Calculated properties

Crystal & Space group & Case & Theory & Remark & me* [m₀] \\
\hline
orthorhombic Ag2TeS2Se & #36 & - & LDA & - & 1.28 \\
rhombohedral SbSeCl & #166 & two-dimensional structure, thickness of 3 layers & r2SCAN+D4 & - & 0.20 \\
cubic Rb2MgCdF6 & #225 & - & BLYP+D3(BJ) & - & 0.50 \\
CsLiTeBr4Cl2 & C2 & - & BLYP+D3(BJ) & - & 1.49 \\
orthorhombic Ga3AlBAs5 & #44 & - & PBEsol & - & 0.09 \\
monoclinic tin monoselenide (SnSe) & #11 & two-dimensional structure, thickness of 4 layers & r2SCAN+rVV10 & doubtful: the cells may differ in a second way, such as a distortion that only some of them made, so their differences needn't come from the stated change & 0.16 \\
Mg2HgSe3 & Cc & - & PBEsol & - & 0.13 \\
La2Zr2O5Te2 & I4/mmm & - & HISS & - & 0.74 \\
orthorhombic Ca2ZrO4 & #55 & - & LDA & - & 0.89 \\
triclinic K2Sb2STe3 & #1 & - & r2SCAN & - & 0.41 \\
AgBi3O4Br2 & Amm2 & - & vdW-DF2 & - & 0.41 \\
monoclinic BaInTaO5 & #15 & - & PBEsol & - & 0.44 \\